DFT results

Q: What does hybrid DFT (HSE06) give for low-density a-InGaZnO4 (4.75 g/cm³) with interstitial H (mean over 4 sampled sites with 1 Ga nearby) (remark: a learned potential made the glass; not checked against measurements; in r2SCAN it would probably ionise first at some sites; a larger cell would probably lower r2SCAN's barrier at some sites)?
A: The lowest single-hop barrier (charge -1, from H on metal to a hydroxyl) is 1.76 eV.